DFT results

1. α-cristobalite SiO₂(101) with 2.4 -OSi(CH3)3 nm⁻² and 2.4 OH nm⁻², etch step (*O)Si(CH3)3 + HCl(g) → *OH + SiCl(CH3)3(g) (HCl breaking the last Si-O back bond), in-plane supercell area: 1.63 nm2: RPBE//r²SCAN+rVV10 (remark: r2SCAN+rVV10 missed its lab check on barriers) reaction barrier with respect to the adsorbed reactant 1.84 eV, apparent activation barrier relative to the separated reactants 1.86 eV, reverse activation energy from the adsorbed products 2.76 eV
2. amorphous oxide with a metal composition of In:Ga:Zn = 4:1:1, Zn atom (bonded to 5 O at 1.89 to 2.18 Å), pristine, quenched model 3: r²SCAN with semicore states (remark: such values missed their lab check; a learned potential made the glass) electric quadrupole interaction constant C_Q(⁶⁷Zn) -15.9 MHz
3. amorphous InGaZnO₄ generated with a cooling rate of 3 K/ps, O atom (bonded to 1 In, 1 Ga and 2 Zn; 2.89 Å from the defect) at an O vacancy holding one H (charge -1; as H on metal; the missing O was bonded to 1 Ga and 2 Zn; nearest metals Ga at 1.8 Å, Zn at 2.0 Å, Zn at 2.7 Å, Ga at 3.0 Å and Ga at 3.3 Å): r²SCAN (remark: such values missed their lab check; a learned potential made the glass; metals trap two of the electrons, and in HSE06 such forms are almost never as stable as charge +1; includes a lasting rearrangement of the glass) ¹⁷O C_Q -2.30 MHz, quadrupole asymmetry parameter η 0.41
4. the reaction CH2NH2* → CH2NH* + H* on Si-terminated ZrSi2(021) (axes c < a < b): RPBE//rev-vdW-DF2 activation barrier relative to the adsorbed reactant 1.37 eV
5. polar orthorhombic (Pca21) Hf0.5Zr0.5O2 with uncompensated vacancies on 1.56% of the O sites, (001) film at 0% biaxial strain, one quasi-random Hf16Zr16O63 cell: r²SCAN+rVV10 cell volume normalised by the number of cation sites 33.43 Å^3, average anion off-centring along the polar direction, relative to the fluorite sites 0.296 angstrom, σ_∥ (mean in-plane stress, tensile positive) 0.0 GPa
6. gaseous Ta(NH2), name: amidotantalum: ωB97M-V//ωB97X-D3(BJ) (remark: not checked against measurements; not a one-electron transition, so may not be a spectrum's first strong band) VIE 7.05 eV
7. bcc molybdenum, diffusion of the Cr_Mo-V_Mo complex, path: the lowest for long-range travel: PBEsol activation barrier for hopping 1.23 eV
8. C₉₆H₅₄ model of a-C:H at 36 at% H, one He atom, TS geometry, diffusion bottleneck of a single cell, 21-atom C ring, center 1.48 Å from the nearest atom of the guest-free host, shortest contact d(He–H) = 1.77 Å: r²SCAN+rVV10 (remark: the glass is a bond-switching model) net Bader charge of the helium atom -0.03 e, maximum atomic displacement of the glass 0.36 angstrom, glass-network distortion energy ΔE_dist 0.12 eV
9. amorphous MoO3 with 4.1 OH per nm² (a model of molybdenum's native oxide), reaction [C4H9O3P]H* + MoO2Cl2 → [C4H9O3P]MoO2Cl* + HCl at a full inhibitor layer of butylphosphonic acid (bound by BuPO3H2 + OH* → PC4H10O3* + H2O; 3.4 per nm²), 1.46 nm² cell: ωB97M-V//r²SCAN+rVV10 (remark: not checked against measurements; a chelated product may be lower; one patch of a glass that a learned potential made) reaction energy before product desorption, relative to the separated reactants -0.39 eV, overall reaction energy, separated reactants to separated products -0.16 eV
10. L12 Al3Li(111) roughened by 0.5 monolayer of its own atoms on random lattice sites, mean of 2 realizations, slab cross-section 111 Å²: r²SCAN + Boltzmann transport (remark: this method missed its lab check on pure metals) 1 − p, with p the Fuchs specularity parameter (0 for specular reflection) 0.895, resistivity increase due to surface scattering times film thickness, per surface, for thick films 12.96 μΩ cm nm
11. SiHCl₃ adsorbed on Ru(0001)-(2×2)-O with 0.25 ML O in hcp hollows, coverage 0.99 per nm², reacted: split into SiCl2 (on O and Ru), H (on Ru) and Cl (on Ru), 1 Si-H and 1 Si-Cl bonds opened: vdW-DF2 (remark: not checked against measurements) energy of reactive adsorption from the gas phase, negative for exothermic adsorption -1.44 eV
12. monoclinic hafnium dioxide (P2₁/c), niobium atom occupying a hafnium lattice site, q = +1: r²SCAN (remark: such values missed their lab check) initial-state shift in O 1s core-electron binding energy (ΔCEBE) from its perfect-crystal value, for a single atom 1.9 Å from the defect center 0.94 eV, initial-state shift in O 1s core-electron binding energy (ΔCEBE) from its perfect-crystal value, for a single atom 2.0 Å from the defect center 0.73 eV, initial-state contribution to the O 1s XPS binding-energy shift from the pristine crystal, averaged over 3 atoms 2.1 Å from the defect centre 0.54 eV, initial-state O 1s core-level binding-energy shift relative to the perfect crystal (single atom 2.2 Å from the defect center, lower value of the 2 inequivalent sites at that distance) 0.24 eV, initial-state chemical shift of the oxygen 1s binding energy, referenced to the perfect lattice, for the atom with the higher value of 2 distinct kinds lying 2.2 Å from the centre of the defect 0.45 eV, initial-state shift in O 1s core-electron binding energy (ΔCEBE) from its perfect-crystal value, for a single atom 3.6 Å from the defect center 0.16 eV
13. SiHI₃/TiSi₂(021) adsorption system (C49 phase, Si outermost layer, axes ordered a < c < b): RPBE//rev-vdW-DF2 (remark: the same calculation in rev-vdW-DF2 missed its lab check) ΔE_ads (negative for stable adsorption) 0.42 eV, reaction energy to form it from the gases HI, SiH₄ and H₂ -1.38 eV
14. the third transition state in the aqueous oxidation of the Si-Sb bond of SiH2(OH)-SbH2 (a cluster model of antimony-doped silicon) by H2O2, 3 further explicit waters, etchant at 1 mol/L, multistep oxidation; at this point: Sb-O forms, O-O breaks and H transfer: B3LYP-D4/C-PCM internuclear distance of the scissile Si–Sb bond to the leaving group 5.225 angstrom, magnitude of the imaginary frequency ν‡ 466 cm-1
15. the reaction Rh(CH3CH(CH2)CH3)F* → RhF* + CH3CH(CH2)CH3* on Al/Rh-terminated RhAl(110): r²SCAN+rVV10//rev-vdW-DF2 (remark: this method puts whole depositions too far uphill) ΔE_r (each adsorbed species calculated separately) 0.85 eV
16. [Pd(C₂O₄)(H₂O)₂] in water, square planar, singlet, ligand bound by 2 carboxyl O; ligand, in any protonation state: oxalate: B3LYP-D4/C-PCM with no outer waters internuclear distance between the most positively charged H and the O bonded to it 0.974 angstrom, zero point energy E_ZP 202.8 kJ mol⁻¹, CN of Pd 4
17. freestanding (001)-oriented antipolar Pbca ZrO₂ thin film with a thickness of 5 cation layers, hkl relative to a 10.1 Å × 5.3 Å × 5.1 Å cell, unpassivated: r²SCAN+rVV10 (remark: not checked against measurements) surface formation energy (mean of both faces) 2.02 J m-2, ΔE vs. bulk monoclinic (P21/c) 690.6 meV per cation, parent-crystal ΔE vs. bulk monoclinic (P21/c) 21.0 meV per cation, unsigned vacuum potential jump ΔV_vac between opposite faces 0.00 eV
18. AlMe3 adsorbed on Si(100)-(2×1), with one NH2 and one H on each dimer, and every NH2 on the same side of the row, molecularly adsorbed at 0.85 per nm²: ωB97M-V//r²SCAN+rVV10 (remark: not checked against measurements; counts from the monomer, though the vapour can be largely dimers) binding energy to the surface (negative if bound) -1.38 eV
19. reaction of gaseous MoCl₅ with 13/4 SiH₃CH₃(g) to give solid MoSi₂, 5/4 SiCl₄(g), 13/4 H₂(g) and 13/4 CH₄(g): RPBE//rev-vdW-DF2 (remark: this method missed its lab check, putting depositions too far uphill) electronic energy of reaction -5.40 eV, ΔG_rxn (200 °C, each gas at 1 bar) -6.74 eV, ΔG_rxn (300 °C, each gas at 1 bar) -7.03 eV, ΔG_rxn (400 °C, each gas at 1 bar) -7.31 eV
20. amorphous oxide with a metal composition of In:Ga:Zn = 1:4:1, O atom (neighbours Ga at 1.89 Å (which has 3 O), In at 2.15 Å (5 O), In at 2.15 Å (5 O), Ga at 2.25 Å (5 O); 2.53 Å from the defect) at an O vacancy (charge +1; the missing O was bonded to 1 In and 2 Ga; nearest metals Ga at 1.7 Å, In at 2.2 Å, Ga at 2.7 Å, In at 3.4 Å and Ga at 3.4 Å): r²SCAN (remark: not checked against measurements; a learned potential made the glass; this form is never the stable one in HSE06) ¹⁷O Fermi contact term -89.0 MHz, smallest-magnitude ¹⁷O A-tensor principal component -77.0 MHz, intermediate-magnitude principal value of the ¹⁷O hyperfine tensor -77.0 MHz, ¹⁷O hyperfine principal value (largest in magnitude) -114 MHz
21. bare, unpassivated (110) RuAl, Si atom (in C6H15O3Si; bonded to 3 O, and to Ru of the surface) of reacted Si(OEt)4 (split into C6H15O3Si (on Al and Ru) and C2H5O (on Al and Ru)), areal coverage of 1.00 per square nanometer: r²SCAN+rVV10 (remark: other products may be lower) minimum Si–O bond length 1.66 angstrom, maximum Si–O bond length 1.72 angstrom, Si–Ru(surf) bond length 2.35 angstrom, height relative to the topmost heavy atom of the surface before adsorption 2.1 angstrom
22. CF₂C(O)O(ads) on Rh(211): optB88-vdW//rev-vdW-DF2 (remark: the same calculation in rev-vdW-DF2 missed its lab check) ΔE_form (ref. H₂O(g), CH₄(g), HF(g), H₂(g)) 3.25 eV
23. H at the Σ13 (510)[001] symmetric tilt grain boundary in fcc Cu, 0.98 nm² per solute atom: r²SCAN (remark: only its sign was checked against measurements) Rice-Wang change in work of separation per solute atom, solute at its most stable site on either fracture surface (negative if embrittling) -0.43 eV, W_sep(segregated) − W_sep(clean), solute at the lowest-energy site on either fracture surface -0.07 J m-2
24. step MoCl₂* + H* → MoCl* + HCl* on Mo₅Si₃(110) with Si termination: r²SCAN+rVV10//rev-vdW-DF2 (remark: this method puts whole depositions too far uphill) ΔE_r (each adsorbed species calculated separately) 2.36 eV